Computed values

compound & symmetry & theory & result \\
\hline
Zr13Bi3 & Amm2 & r2SCAN & average QTAIM charge of Zr 0.34 e; average QTAIM charge of Bi -1.39 e \\
Na3OsCl8 & C222, no. 21 & HSE06 & computed smallest valence-to-conduction band separation at the same k-point 0.74 eV \\
ScPd8Sb2 & C2/m, no. 12 & r2SCAN & electronic density of states N(EF) with SO coupling 0.37 per eV per atom \\
La3Pd12Sn & P4/mmm, no. 123 & r2SCAN & volume-normalized absorption cross section of a small nanosphere in water (400–700 nm) 12 μm²/μm³; volume-normalized absorption cross section of a small nanosphere in water (700–1350 nm) 5.2 μm²/μm³ \\
HfNbSb & Pnma, no. 62 & r2SCAN & worst-axis ρ0λ 29.4 ×10⁻¹⁶ Ω m² \\
ScHf2Ir4Zn & R-3m, no. 166 & r2SCAN & worst-axis ρ0λ 15.8 ×10⁻¹⁶ Ω m²; current spin polarization 78 % \\
Mg3NiGa3Ge2 & P-62m & r2SCAN & worst-axis ρ0λ 32.0 ×10⁻¹⁶ Ω m² \\
LiRhSn4 & I4/mcm, no. 140 & r2SCAN & Rh 4d PDOS at EF (states/eV/Rh atom) 0.32; Sn 5s PDOS at EF (states/eV/Sn atom) 0.065; Sn 5p PDOS at EF (states/eV/Sn atom) 0.15 \\